DFT results

Within PBEsol, cubic CuIr3Mn4Rh4Si4 (space group P-43m) is found to have a calculated Eg of 0.0 eV.

monoclinic HfK2Li2S4 (space group C2/m) was studied in PBEsol (remark: doubtful), where its CBM effective mass equals 0.48 m0.

Within r2SCAN+D3(BJ), triclinic C7H5NTe5 (space group P-1) (remark: doubtful: the gap is so narrow that the bands may be inverted) is found to have a CBM effective mass of 1.11 m0.

orthorhombic ordered Zr0.75Ti0.25Se2 (space group Cmmm) (ε_[010] = -1.5%, uniaxial) was studied in r2SCAN, where its atomic volume equals 26 Å3/atom.

Within SevenNet-0 (machine-learned potential), orthorhombic Pb2S3Sn (space group Immm) (relaxed from Immm) is found to have a formation enthalpy of -0.5 eV/atom.

orthorhombic GeO3Zn (space group Pnma) was studied in rigid-ion Morse (force field), where its atomic volume equals 9 Å3/atom.

Within PET-OMat-S+D3(BJ) (machine-learned potential), rhombohedral SSb4Te2 (space group R-3m) (remark: doubtful: it relaxed to a cell whose proportions differ from the given one's by over 8%) is found to have an atomic volume of 29 Å3/atom.

tetragonal BeCdMgS4Sn (space group I-4) was studied in CAM-B3LYP, where its calculated Eg equals 3.7 eV.

monoclinic MnRuSi2 (space group P2_1) (in the MnFeSi2 lattice) was studied in r2SCAN, where its density of states within about 0.2 eV of the Fermi energy equals 0.434 states/eV per atom, its spin polarisation of the electronic states near the Fermi level equals -61.46 % and its highest spin moment of any atom equals 1.098 μ_B.

Within r2SCAN, orthorhombic ordered CsMg0.5Cd0.5Sb0.75As0.25 (space group Fmm2) (at p = 1.5 GPa) is found to have a largest Sb–ligand distance in the first coordination shell of 2.947 Å and a volume strain εV of -6.098 %.

tetragonal CuFe3 (space group P4/mmm) (in the Fe3Ir lattice) was studied in WC, where its density of states within about 0.2 eV of the Fermi energy equals 0.798 states/eV per atom, its mean magnitude of the group velocity on the Fermi surface equals 2.457 10⁵ m/s, its spin polarisation of the electronic states near the Fermi level equals -39.38 % and its highest spin moment of any atom equals 2.606 μ_B.

Within HSE06, orthorhombic Co4Ge2Si2Zr3 (space group Immm) is found to have a formation enthalpy of -0.6 eV/atom.

monoclinic AlCl6Ni (space group C2/m) was studied in HSEsol, where its highest spin moment of any atom equals 0.919 μ_B.

tetragonal Li4O5W (space group I4) was studied in AM05, where its atomic volume equals 9 Å3/atom.

cubic ordered CdS0.25Te0.75 (space group P-43m) was studied in PBEsol, where its calculated Eg equals 0.5 eV.

Chevrel-phase Mo6NpSe8 (space group R-3) (biaxial ε∥ = +1.5%, (0001) plane) was studied in PBEsol, where its net magnetic moment μ equals 0.2 μB per atom.

trigonal Ga3InN3Sb (space group P3m1) was studied in PET-OMAD-S (machine-learned potential), where its lowest zone-centre optic mode frequency (negative when imaginary) equals 30.25 1/cm.

Within HSE06+D3, monoclinic HfPt2SSe5 (space group Cm) is found to have a calculated Eg^dir of 1.576 eV.

Within TM, trigonal PtS8Sn2V (space group P-3m1) (FM spin arrangement) (remark: doubtful: it includes the strain energy of another functional's geometry) is found to have a formation enthalpy of -0.6 eV/atom.

Within PBEsol, Li2SiSe3 (space group Cc) is found to have a calculated Eg of 2.6 eV.

Within PBEsol, monoclinic Mo5Ni (space group C2/m) is found to have a formation enthalpy of 0.2 eV/atom.

Within SevenNet-0 (machine-learned potential), cubic KO6PbTa2 (space group Fm-3m) (ε_[110] = -2%, uniaxial) is found to have an atomic volume of 13 Å3/atom.

Within r2SCANh, monoclinic ordered Cs2Cd0.5Zn0.5Ge (space group C2/m) (biaxial ε∥ = -1.5%, (001) plane) is found to have a calculated Eg of 1.0 eV.

Within HSE06, K2SiAsP (space group Ima2) is found to have a calculated Eg of 1.8 eV.

Within HSE06, Si3GeC2 (space group Cmc21) (+1% uniaxial strain along [100], other dimensions held) is found to have a calculated Eg^dir of 2.191 eV, a hole effective mass (harmonic mean over directions) of 0.679 m0, an energy difference ΔE with respect to the unstrained lattice of 1.413 meV atom⁻¹ and a σ (uniaxial, tension positive) of 3.486 GPa.

Within MACE-MPA-0 (machine-learned potential), hexagonal CsEuTe2 (space group P6_3/mmc) is found to have a formation enthalpy of -1.2 eV/atom.

Within rev-vdW-DF2, rhombohedral ordered Sc2Se1.5Te1.5 (space group R-3m) (biaxial ε∥ = +0.75%, (0001) plane) is found to have a calculated Eg of 0.3 eV.

orthorhombic B4Co2Nb (space group Immm) was studied in r2SCAN, where its formation enthalpy equals -0.5 eV/atom.

Within PBEsol, BaYbCu2Se2F2 (space group P4mm) is found to have a formation enthalpy of -2.1 eV/atom.

monoclinic AuGaSTe (space group Cc) was studied in PET-MAD-S 1.6 (machine-learned potential), where its G_VRH equals 12.40 GPa, its aggregate Young's modulus Y (VRH) equals 31.81 GPa, its Poisson's ratio (Voigt–Reuss–Hill average) equals 0.282, its longitudinal acoustic velocity (polycrystalline average) equals 2.458 km/s, its polycrystalline transverse sound velocity equals 1.353 km/s and its ΘD (elastic) equals 151.3 K.

Within WC, tetragonal AuPd12Sn3 (space group P4/mmm) (remark: doubtful: it includes the strain energy of another functional's geometry) is found to have a formation enthalpy of -0.4 eV/atom.

Within MS-PBEl, monoclinic Cl4H2Si2 (space group P2_1/c) (+1.5% [001] uniaxial strain, lateral dimensions fixed) (remark: doubtful) is found to have a CBM effective mass of 2.02 m0.